BH$_{3}$* → BH$_{2}$* + H* on Mo(321) precovered with 16.2 B/nm², surface cell area 1.11 nm²; optB88-vdW//rev-vdW-DF2 (remark: the same calculation in rev-vdW-DF2 missed its lab check on clean surfaces' barriers; the barrier may be too high, as the path starts above the reactants' lowest state; the surface itself rearranges; the layer rearranges into a higher form than its reference, and a lower one may exist; the search may have missed a lower arrangement of the layer); E$_{TS}$ − E$_{IS}$, with the adsorbed reactant as initial state 0.68 eV; E$_{a}$,rev (from separately adsorbed products) 0.62 eV; energy of the activated complex relative to the reactant in the gas phase -1.91 eV; ΔE$_{TS}$ relative to the clean surface (gas-phase reference for both) 0.68 eV
dissociation of adsorbed Al(C$_{2}$H$_{5}$)Cl$_{2}$ into adsorbed Al(C$_{2}$H$_{5}$)Cl and Cl on the Al/Ru-terminated RuAl(110) surface; rev-vdW-DF2 (remark: this method missed its lab check; the saddle is mainly another motion than the bond's breaking); E$_{TS}$ − E$_{IS}$, with the adsorbed reactant as initial state 0.25 eV; energy of the activated complex relative to the reactant in the gas phase -2.12 eV